Computed values

We ran r²SCAN+U on Mn1 O8 P2 Sr1 in No. 147 (element: Li) and found that its mean binding energy of lithium in the interstices is 3.82 eV per atom, its average open-circuit voltage (OCV) for Li insertion is 3.82 V, its volumetric swelling on lithium uptake is 10.0 %, its inserted Li per f.u. is 2 and its energy of the Li-filled structure relative to competing phases is 4 meV/atom.